{"formula": "monoclinic Mg2SnGeO6", "sg": "C2/m, #12", "xc": "rigid-ion Morse (force field)", "cell volume per atom [Å3/atom]": 10}
{"formula": "rhombohedral Co2GaBiO6", "sg": "R3, #146", "xc": "DFT-PBEsol", "remark": "not the ground state", "calculated energy gap [eV]": 0.0}